crystal  symmetry  case  functional  remark  result
In1 O6 Y3  R-3, #148  copper in an interstitial position  the study of a defect (r2SCAN, against HSE06's band edges)  -  formation energy of the defect with the Fermi level at mid-gap, under growth conditions that favour it 2.21 eV; midgap interstitial formation energy E_form relative to the elemental phase 2.21 eV
F6 O1 Sn4  P2_12_12_1, #19  hydrogen in an interstitial position  the study of a defect (r2SCAN, against HSE06's band edges)  -  formation energy of the defect with the Fermi level at mid-gap, under growth conditions that favour it 1.39 eV
Ga1 S4 Y6  Cmcm, #63  -  DFT (PBEsol)  -  modulus of rigidity (G) 40 GPa; tensile modulus 105 GPa
Mg2 Se4 Sn1  I-4, #82  neutral selenium vacancy, Se-rich  r2SCAN+rVV10  -  E_f 2.28 eV
Nb8 O48 Sb7 Sc1 Ti8  P1, #1  (001) facet  r2SCAN meta-GGA  -  γ_surf 0.98 J/m²
Ag1 Cu2 Se4 Ta1  P-42m, #111  (001) facet  r2SCAN meta-GGA  may be polar  γ_surf 0.55 J/m²
Sc6Pt5Ag  Immm  (100) surface  r2SCAN meta-GGA  -  E_vac − E_F 3.62 eV
Ge3 Si1 Ti2  Pmma, #51  dilute Bi impurity  r2SCAN meta-GGA  -  Bi solution energy E_sol 2.14 eV; heat of solution of bismuth at its solubility limit 2.14 eV; relaxation volume of the Bi solute 13.5 Å³
BaCd2Sb2  P-3m1  -  r2SCAN+rVV10  -  bulk elastic modulus 43 GPa
Pd2 Se3  Pmmn, #59  -  r2SCAN+rVV10  -  density 6.38 g/cc; signed distance to the hull of all other phases (positive above) 74 meV atom⁻¹; cohesion energy 3.67 eV/atom; D(E_F) 0.13 per eV per atom
Ba1 Bi2 O1 Sr3  I4mm, #107  -  derived from a search for surface states (r2SCAN)  a learned potential puts a cut that couldn't be used 0.17 J/m² lower  surface band gap as a percentage of the bulk gap at the semi-local level 96 %
Te3 Th1 Tl2  C2/m, #12  iodine on the tellurium site  the study of a defect (r2SCAN, against HSE06's band edges, with one trapped carrier's self-interaction removed)  -  formation energy of the defect with the Fermi level at mid-gap, under growth conditions that favour it 0.28 eV
α-sodium aluminate  -  (10-14) facet  HSE06, as a correction to r2SCAN+rVV10  -  HSE06-calculated ionization energy (IE) 6.21 eV; EA (HSE06, most stable surface) -0.74 eV
Co1 Ga2 Ni1  P4/mmm, #123  -  r2SCAN meta-GGA  -  ΔE_f -0.28 eV/atom
HfZnAl  Imma  (013) surface  r2SCAN meta-GGA  -  E_vac − E_F 4.08 eV
V5Se8  C2/m  (20-1) surface  r2SCAN meta-GGA  on (20−1), next to V  dissociative adsorption barrier of gas-phase N2 (r2SCAN) 3.17 eV; r2SCAN N2* dissociation barrier 4.08 eV; transition-state (TS) energy for N2 splitting at the r2SCAN level 3.169 eV
BaSr2O3  P-3m1  -  HSE06 hybrid DFT  -  calculated band-gap energy 4.15 eV
Ge1 Hf1 V1  P4/nmm, #129  (111) facet  DFT (PBEsol)  -  E_vac − E_F 4.42 eV
Fe5 Ni4  I4/mmm, #139  (301) facet  r2SCAN meta-GGA  -  r²SCAN ΔE_ads(H) -0.69 eV; DFT-r2SCAN CO adsorption energy -1.823 eV; E_ads(H) − E_ads(CO) (r²SCAN) 1.13 eV
wurtzite aluminum nitride  -  -  r2SCAN meta-GGA  -  equilibrium morphology flatness 1; percentage of total facet area from the dominant form in the equilibrium morphology 38 %; Wulff-averaged surface energy 2.76 J/m²; nanoparticle formation energy (size 5 nm) -1.398 eV/atom
Cu1 S3 Sb1  P2_1/c, #14  -  HSE06 hybrid DFT  -  calculated lowest direct bandgap 1.79 eV; calculated band gap including spin-orbit coupling 1.59 eV; density 3.94 g/cc; signed distance to the hull of all other phases (positive above) 77 meV atom⁻¹
gamma titanium aluminide  -  -  r2SCAN+rVV10  the magnetic order is undecided  largest local moment 0.31 Bohr magnetons; J_s 0.00 T; Fermi-level spin polarization magnitude 0.00 %; lowest energy among non-FM spin configurations, referenced to FM -0.7 meV per magnetic atom
Ba1 Ni1 O6 Sr1 W1  F-43m, #216  -  r2SCAN+U+rVV10  -  modulus of rigidity (G) 84 GPa; tensile modulus 214 GPa
Al8 Dy3 Tb1  R3m, #160  -  r2SCAN meta-GGA  -  ΔE_f -0.59 eV/atom